Computed values

compound	space group	functional	result
BaPdCr2O8	P-3	r²SCAN	bulk over shear modulus 1.13; longitudinal sound speed 3.77 km/s; transverse sound speed 2.40 km/s; mean sound speed 2.64 km/s; Debye temperature 319 K; minimum lattice thermal conductivity 0.79 W/(m K)
Y7Ga3N2	Cmmm	r²SCAN	formation energy -0.99 eV/atom